DFT results

Crystal, System, Theory, Remark, Result
monoclinic (P21/c) HfO2 with B on 6.25% of the cation sites and compensating vacancies on 1.56% of the O sites, "stress-free, one quasi-random Hf30B2O63 cell", HSE06 on r2SCAN+rVV10 geometries, not checked against measurements, calculated E_gap (counting any defect levels) 5.7 eV
polar orthorhombic Hf₀.₅Zr₀.₅O₂ (space group 29) with cation-site Gd at 6.25% and compensating O vacancies on 1.56% of the O sublattice, "epitaxially strained to the (001) plane of the polar phase at +3% biaxial strain, in its own lowest-energy orientation, single Hf₁₅Zr₁₅Gd₂O₆₃ SQS", HSE06 on r2SCAN+rVV10 geometries, not checked against measurements; 4f levels left out, calculated E_gap (counting any defect levels) 5.0 eV
m-phase ZrO₂ (P21/c) with a tin content of 12.5% of all cations, "stress-free, Zr₂₈Sn₄O₆₄ SQS supercell, one configuration", GGA-PBEsol, not checked against measurements, calculated E_gap (counting any defect levels) 3.3 eV
polar orthorhombic HfO₂ (space group 29) with cation-site Ca at 3.12% and compensating O vacancies on 1.56% of the O sublattice, "epitaxially strained to the (001) plane of the polar phase at 0% biaxial strain, in its own lowest-energy orientation, single Hf₃₁CaO₆₃ SQS", HSE06 on r2SCAN+rVV10 geometries, not checked against measurements, calculated E_gap (counting any defect levels) 5.2 eV
"P21/c Hf₀.₅Zr₀.₅O₂ with 3.12% of the cations replaced by Sr, charge-balanced by O vacancies at 1.56% site concentration", "epitaxially strained to the (111) plane of the polar phase at +2% biaxial strain, in its own lowest-energy orientation, single Zr₁₆Hf₁₅SrO₆₃ SQS", HSE06 on r2SCAN+rVV10 geometries, not checked against measurements, calculated E_gap (counting any defect levels) 5.2 eV
B-doped tetragonal (P42/nmc) HfO₂ with B on 12.5% of cation sites and compensating vacancies on 3.12% of O sites, "stress-free, Hf₂₈B₄O₆₂ SQS supercell, one configuration", HSE06 on r2SCAN+rVV10 geometries, "not checked against measurements; the tetragonal cell is distorted, and is tetragonal only on average", calculated E_gap (counting any defect levels) 5.0 eV
"AbA-BcB-stacked bilayer of Janus WSSe (Se-W-S, bottom to top) on WSe₂", "site order bottom to top, uppercase = anion, coherently strained layers", optB86b-vdW, not checked against measurements, calculated E_gap 1.3 eV
perovskite-type BaTiO₃ in which hafnium replaces 7 of the titanium atoms in 8 formula units, "one quasi-random cell, stress-free, space group Pm-3m", DD-PBE0 on r2SCAN+rVV10 geometries, not checked against measurements, calculated E_gap 4.7 eV
Na-doped wurtzite Zn₀.₆₇Mg₀.₃₃O with 4.17% cation substitution and compensating O vacancies on 2.08% of O sites, "zero stress, single Zn₃₀Mg₁₆Na₂O₄₇ SQS, lowest-energy unconstrained switching path found, 48 f.u. reversed", HSE06 on r2SCAN+rVV10 geometries, -, calculated E_gap (at the transition state) 3.1 eV
Ge-doped tetragonal ZrO₂ (P42/nmc) with 6.25% of the cation sites substituted, "epitaxially strained to the (111) plane of the polar phase at +2% biaxial strain, in its own lowest-energy orientation, single Zr₃₀Ge₂O₆₄ SQS", r²SCAN, "not checked against measurements; the tetragonal cell is distorted, and is tetragonal only on average", calculated E_gap (counting any defect levels) 4.6 eV
wurtzite AlN co-doped with Zn (8.33% of cation sites) and Si (8.33% of cation sites), "film orientation (0001), +2% biaxial strain, Al₄₀Zn₄Si₄N₄₈ simulation cell, one quasi-random structure", r²SCAN, the same calculation in HSE06 missed its lab check, calculated E_gap (counting any defect levels) 3.6 eV
wurtzite AlN co-doped with Zn (25% of cation sites) and Hf (25% of cation sites), "stress-free, Al₂₄Zn₁₂Hf₁₂N₄₈ SQS supercell, one configuration", GGA-PBEsol, the same calculation in HSE06 missed its lab check, calculated E_gap (counting any defect levels) 1.8 eV
polar orthorhombic Hf₀.₅Zr₀.₅O₂ (space group 29) with cation-site Y at 6.25% and compensating O vacancies on 1.56% of the O sublattice, "film orientation (111), -2% biaxial strain, Hf₁₅Zr₁₅Y₂O₆₃ simulation cell, one quasi-random structure", HSE06 on r2SCAN+rVV10 geometries, not checked against measurements, calculated E_gap (counting any defect levels) 4.9 eV
planar-constrained hexagonal h-AlN with 25% of the cations replaced by Ca and 25% by Zr, "stress-free, Al₂₄Ca₁₂Zr₁₂N₄₈ SQS supercell, one configuration", HSE06 on r2SCAN+rVV10 geometries, this method missed its lab check, calculated E_gap (counting any defect levels) 1.8 eV
6.25 cat.% Sn-doped tetragonal Hf₀.₅Zr₀.₅O₂ (P42/nmc) with 1.56% uncompensated O vacancies per O site, "stress-free, Hf₁₅Zr₁₅Sn₂O₆₃ SQS supercell, one configuration", HSE06 on r2SCAN+rVV10 geometries, not checked against measurements, calculated E_gap (counting any defect levels) 4.0 eV
AlN in the NaCl (B1) structure containing 12.5% magnesium and 12.5% titanium on the metal sites, "stress-free, Al₃₆Mg₆Ti₆N₄₈ SQS supercell, one configuration", HSE06 on r2SCAN+rVV10 geometries, this method missed its lab check, calculated E_gap (counting any defect levels) 2.3 eV
wurtzite Al₀.₆₇Sc₀.₃₃N:Si with 6.25% cation-site substitution and 2.08% of cation sites vacant for charge compensation, "stress-free, Al₂₈Sc₁₆Si₃N₄₈ SQS supercell, one configuration", r²SCAN, the same calculation in HSE06 missed its lab check, calculated E_gap (counting any defect levels) 2.9 eV
polar orthorhombic Hf₀.₅Zr₀.₅O₂ (space group 29) with cation-site Mg at 3.12% and compensating O vacancies on 1.56% of the O sublattice, "epitaxially strained to the (111) plane of the polar phase at +3% biaxial strain, in its own lowest-energy orientation, single Zr₁₆Hf₁₅MgO₆₃ SQS", HSE06 on r2SCAN+rVV10 geometries, not checked against measurements, calculated E_gap (counting any defect levels) 5.3 eV
wurtzite Al₀.₈₃Sc₀.₁₇N containing 8.33 at.% lutetium relative to total cations, "stress-free, Al₃₆Sc₈Lu₄N₄₈ SQS supercell, one configuration", HSE06 on r2SCAN+rVV10 geometries, this method missed its lab check, calculated E_gap (counting any defect levels) 4.9 eV
HfO₂ (Pca2₁) doped with Ce at 25% of the cation sublattice, "stress-free, single Hf₂₄Ce₈O₆₄ special quasirandom structure, collective polarization reversal through the Pbcm intermediate with oxygen crossing the cation planes", HSE06 on r2SCAN+rVV10 geometries, -, calculated E_gap (at the transition state) 3.5 eV
wurtzite GaN co-doped with Ca (8.33% of cation sites) and Hf (8.33% of cation sites), "film orientation (0001), +2% biaxial strain, Ga₄₀Ca₄Hf₄N₄₈ simulation cell, one quasi-random structure", HSE06 on r2SCAN+rVV10 geometries, this method missed its lab check, calculated E_gap (counting any defect levels) 2.8 eV
macedonite (PbTiO₃), -, GGA-PBEsol, this method missed its lab check; functionals give different forms of the perovskite cell, calculated E_gap 1.7 eV
the 180° domain wall on (100) in polar orthorhombic (Pca21) ZrO2, "with the tetragonal pattern kept and the polar layers shifted by half a cell, at +1% biaxial strain across the polar axis", HSE06 on r2SCAN+rVV10 geometries, not checked against measurements, "calculated E_gap (of a single domain, on the supercell's k-mesh) 5.5 eV; calculated E_gap (with the walls, on the supercell's k-mesh) 5.5 eV; upward shift of the valence band top from its single-domain position -0.02 eV; conduction band offset relative to a single domain -0.01 eV"
"P21/c ZrO₂ with 6.25% of the cations replaced by Nd, charge-balanced by O vacancies at 1.56% site concentration", "stress-free, Zr₃₀Nd₂O₆₃ SQS supercell, one configuration", r²SCAN, not checked against measurements; 4f levels left out, calculated E_gap (counting any defect levels) 3.9 eV
Be-doped tetragonal (P42/nmc) ZrO₂ with Be on 3.12% of cation sites and compensating vacancies on 1.56% of O sites, "stress-free, Zr₃₁BeO₆₃ SQS supercell, one configuration", HSE06 on r2SCAN+rVV10 geometries, not checked against measurements, calculated E_gap (counting any defect levels) 5.6 eV
baddeleyite-type TiO2 with 6 Hf for Ti in 8 formula units, "one quasi-random cell, stress-free, space group P1", HSE06 on r2SCAN+rVV10 geometries, not checked against measurements; the baddeleyite-type cell's phonons weren't tested, calculated E_gap 4.5 eV
"AlN in the flat-layer P6_3/mmc-type hexagonal structure (planarity imposed), 8.33% of cation sites occupied by Gd", "Al₄₄Gd₄N₄₈ SQS supercell, one configuration, coherent with wurtzite (0001) at +2% biaxial strain", r²SCAN, the same calculation in HSE06 missed its lab check; 4f levels left out, calculated E_gap (counting any defect levels) 2.9 eV
"orthorhombic antipolar Hf₀.₅Zr₀.₅O₂ (space group No. 61, Pbca) containing erbium on 12.5% of its cation sites and charge-balancing oxygen vacancies on 3.12% of its O sites", "stress-free, Hf₁₄Zr₁₄Er₄O₆₂ SQS supercell, one configuration", HSE06 on r2SCAN+rVV10 geometries, not checked against measurements; 4f levels left out, calculated E_gap (counting any defect levels) 5.3 eV
tetragonal (P42/nmc) ZrO2 with Y on 6.25% of the cation sites and F on 3.12% of the anion sites, "stress-free, one quasi-random Zr30Y2O62F2 cell", r²SCAN, not checked against measurements, calculated E_gap (counting any defect levels) 4.6 eV
"(Ba, Mo) co-doped monoclinic ZrO₂ (P21/c) with 6.25% Ba and 6.25% Mo on the cation sites", "stress-free, Zr₂₈Ba₂Mo₂O₆₄ SQS supercell, one configuration", HSE, not checked against measurements; the monoclinic phase is strongly distorted, calculated E_gap (counting any defect levels) 3.6 eV
"Pca2₁ HfO₂ with Zr on 25% of cation sites, the dopants filling neighbouring cation planes one after another along b", "homogeneous switching via polar/spacer layer exchange, stress-free Hf₂₄Zr₈O₆₄ cell", HSE06 on r2SCAN+rVV10 geometries, another path to the same state is lower, calculated E_gap (at the transition state) 6.5 eV
monoclinic (P21/c) Hf0.5Zr0.5O2 with Ce on 6.25% of the cation sites, "clamped to the polar phase's (111) plane at 0% biaxial strain, in its own lowest orientation, one quasi-random Hf15Zr15Ce2O64 cell", r²SCAN, not checked against measurements; the monoclinic phase is strongly distorted, calculated E_gap (counting any defect levels) 2.5 eV